optB88-vdW//rev-vdW-DF2 gives the reaction Ir(MeCp)(cod)* → Ir(cod)* + (MeCp)* on Ir(111) precovered with 3.7 NH per nm² (1.61 nm² cell, cod: 1,5-cyclooctadiene) (remark: the same calculation in rev-vdW-DF2 missed its lab check on clean surfaces' barriers; the layer has a lower arrangement that the search missed; the barrier may be too high, as the path starts above the reactants' lowest state; the search may have missed a lower arrangement of the layer; the saddle is mainly another motion than the bond's breaking) an activation barrier relative to the adsorbed reactant of 1.51 eV and an apparent activation barrier, referenced to the gas-phase reactant of 0.24 eV. rev-vdW-DF2 predicts that the reaction Rh(acac)(cod)* → Rh(cyclo[CCH2CH2CHCHCH2CH2CH])(acac)* + H* on Rh(211) precovered with 11.2 H per nm² (1.78 nm² cell, acac: acetylacetonate, cod: 1,5-cyclooctadiene) (remark: this method missed its lab check on clean surfaces' barriers) has an activation barrier relative to the adsorbed reactant of 0.19 eV and an apparent activation barrier, referenced to the gas-phase reactant of -2.04 eV.